Simulation summary

Task: estimate the r2SCAN+rVV10 result for La4Mn3Sb8 [I-42m].
Answer: shear modulus 35.2 GPa, Young's modulus 88.0 GPa, Poisson ratio 0.25, density 6.74 g/cm³, hydrostatic bulk modulus 57.7 GPa and universal anisotropy index 0.48

Task: estimate the r2SCAN result for Ta6Mo2Rh [C2/m].
Answer: shear modulus 109 GPa, Young's modulus 284 GPa, Poisson ratio 0.30, density 15.1 g/cm³, hydrostatic bulk modulus 235 GPa and universal anisotropy index 0.04

Task: estimate the r2SCAN result for PdTeO4 [#60].
Answer: shear modulus 72.7 GPa, Young's modulus 190 GPa, Poisson ratio 0.31, density 6.86 g/cm³, hydrostatic bulk modulus 164 GPa and universal anisotropy index 0.61

Q: What does r2SCAN give for La2PtAuZn4 [#38]?
A: The shear modulus is 27.1 GPa, the Young's modulus is 73.6 GPa, the Poisson ratio is 0.35, the density is 9.59 g/cm³, the hydrostatic bulk modulus is 81.1 GPa and the universal anisotropy index is 1.5.

Q: What does r2SCAN+U give for Mn2O(PO4) [#15]?
A: The shear modulus is 63.9 GPa, the Young's modulus is 166 GPa, the Poisson ratio is 0.30, the density is 3.97 g/cm³, the hydrostatic bulk modulus is 131 GPa and the universal anisotropy index is 0.48.

Q: What does r2SCAN give for Sc2Ni2Ga3 [#12]?
A: The shear modulus is 57.3 GPa, the Young's modulus is 148 GPa, the Poisson ratio is 0.29, the density is 6.37 g/cm³, the hydrostatic bulk modulus is 117 GPa and the universal anisotropy index is 0.94.

Task: estimate the r2SCAN result for Sc2VInC [#123].
Answer: shear modulus 86.9 GPa, Young's modulus 208 GPa, Poisson ratio 0.20, density 5.21 g/cm³, hydrostatic bulk modulus 113 GPa and universal anisotropy index 0.23

Q: What does r2SCAN give for Y2NiIrAl4 [#38]?
A: The shear modulus is 56.8 GPa, the Young's modulus is 143 GPa, the Poisson ratio is 0.26, the density is 6.06 g/cm³, the hydrostatic bulk modulus is 98.8 GPa and the universal anisotropy index is 0.60.